DFT results

[r2SCAN] orthorhombic ordered Ge0.5Si0.5O2 (Cmmm, #65), -1.5% (001) epitaxial strain, {001} in tetragonal indexing: computed largest E_g near the Fermi energy = 3.957 eV, computed HOMO-LUMO gap = 3.957 eV
[PBE] monoclinic PdNi5 (C2/m, #12): magnetic moment = 0.6 μ_B/atom
[SevenNet-0 (machine-learned potential)] rhombohedral Hf2ZrCN (R3m, #160): bulk modulus K = 179 GPa
[PBEsol] hexagonal NaLiBa6N2 (P-6m2, #187), V_N^{0} defect, 30 atoms/cell: avg. 1NN radial relaxation around the defect (+ outward, − inward) = 0.199 Å, maximum host-atom displacement Δr_max = 0.213 Å
[optB88-vdW] (001)-oriented orthorhombic Ta3N5 surface (Cmcm, #63), 5.1 Å thick: electron affinity χ = 4.5 eV
[PBEsol] (11-20)-oriented wurtzite GaAs surface (P63mc, #186), 4.0 Å thick: ionization potential = 5.5 eV; vs lab value: GaAs (F-43m): ionisation energy = 5.56 eV
[PBEsol] (110)-oriented orthorhombic SnS surface (Pnma, #62), 5.6 Å thick: ionization potential = 5.2 eV; vs lab value: SnS (Pnma): ionisation energy = 4.71 eV (single crystal, 300 K, XPS)
[r2SCAN] rhombohedral ordered W0.5Mo0.5N (R3, #146): density of states within about 0.4 eV of the Fermi energy = 0.443 states/eV per atom
[LDA] (110)-oriented monoclinic ordered Zr0.5Ti0.5Si2 surface (C2/m, #12), 10.5 Å thick: computed band gap = 0.0 eV
[LDA] In2V2O3S3 (C2), Cl substituting for S (4-fold site), 16.7% Cl: density of states within about 0.4 eV of the Fermi energy = 0.479 states/eV per atom, spin polarisation near the Fermi level = 64.06 %, net spin magnetisation per cell = 7.953 μ_B, largest on-site spin moment = 1.913 μ_B
[PBE] zircon-type HfSiO4, Bi_Hf defect, 1 out of 6: computed largest E_g near the Fermi energy = 3.486 eV, computed HOMO-LUMO gap = 0.000 eV; vs lab value: undoped HfSiO4 (amorphous): band gap = 6.0 eV
[PET-OMat-S (machine-learned potential)] orthorhombic W2CuAl5 (Cmmm, #65), Ni_Cu defect, doped at 1 in 4, biaxially strained by +1.6% in the (110) plane: ΔE_sub = 0.0 eV
[PBE] W2MoSi6 (C222), (001) surface, 6.6 Å film (remark: doubtful: it includes the strain energy of another functional's geometry): surface energy σ = 2.1 J m-2
[PBE] VO2, film, in (100) orientation,, approximately 9 Å thick, with S on the outermost O sites: work function = 5.9 eV
[MACE-MPA-0 (machine-learned potential)] rhombohedral ordered In0.4Ga0.6As (R3m, #160): atomic volume = 26 Å³/atom
[PBE+D3(BJ)] NbSe2 (P63/mmc), sheet, 4 layers: density of states within about 0.2 eV of the Fermi energy = 0.684 states/eV per atom
[r2SCAN] CuInO2 (P63/mmc), N substituting for O, 25% N: computed HOMO-LUMO gap = 0.000 eV
[PBE] (001)-oriented orthorhombic LaTiGe2 surface (Cmcm, #63), 4.1 Å thick: work function = 3.1 eV
[PBE] cubic spinel ZnGa2O4: computed largest E_g near the Fermi energy = 2.350 eV, computed HOMO-LUMO gap = 2.350 eV
[PBEsol] YScInN3 (Imm2), neutral Sc-on-In antisite, 30-atom cell: avg. 1NN radial relaxation around the defect (+ outward, − inward) = -0.069 Å, maximum host-atom displacement Δr_max = 0.111 Å
[MACE-MPA-0+D3(BJ) (machine-learned potential)] (100)-oriented orthorhombic InAl2SbAs2 surface (Imm2, #44), 10.5 Å thick: surface energy σ = 0.7 J m-2
[PBE] InGaAlSb3 (Imm2), (100) surface, 4.4 Å film: electron affinity χ = 3.9 eV
[PBE] (010)-oriented orthorhombic ordered Sn0.5Si0.5O2 surface (Cmmm, #65), 12.7 Å thick: ionization potential = 7.2 eV
[r2SCAN+D3(BJ)] TiMoTe4 (Pmn21), sheet, 1 layer: average nearest-neighbor distance = 2.740 Å, vertical height h between the lowest and highest atoms = 4.101 Å, length of lattice vector a = 3.370 Å, cell length b = 6.546 Å
[HSE06@PBE] orthorhombic Sn3ZnO4 (Pmm2, #25), two-dimensional crystal, thickness of 2 layers (remark: doubtful): electron affinity χ = 3.3 eV
[PBE+D3(BJ)] tetragonal CuSe (P4/nmm, #129), two-dimensional crystal, thickness of 3 layers: energy of cleavage = 0.8 J m-2
[PBE] (10-10)-oriented 6H-ZnS surface, 11.1 Å thick: ionization potential = 5.1 eV; vs lab value: ZnS (phase not stated): ionisation energy = 7.5 eV (photothreshold)
[SCAN] (11-20)-oriented rhombohedral ScInO3 surface (R3c, #161), 5.4 Å thick (remark: doubtful: it includes the strain energy of another functional's geometry): surface energy σ = 1.4 J m-2
[SevenNet-l3i5 (machine-learned potential)] hexagonal WSiC2 (P63mc, #186), Si_C^{0} defect (next to 1 Si and 3 W), 32-atom supercell, elemental reference states: formation energy E_f = 1.1 eV
[PBEsol] W3Ni (Pm-3m), (111) surface, 4.5 Å film: density of states within about 0.2 eV of the Fermi energy = 1.133 states/eV per atom
[AM05] (11-20)-oriented α-AlH3 surface, 6.7 Å thick (remark: doubtful: it includes the strain energy of another functional's geometry): surface energy σ = 0.6 J m-2
[PBEsol] HfZr3Ge2Si6 (C2): mean separation ⟨d⟩ between hafnium and its 10 closest neighbors = 2.824 Å, mean separation ⟨d⟩ between zirconium and its 10 closest neighbors = 2.827 Å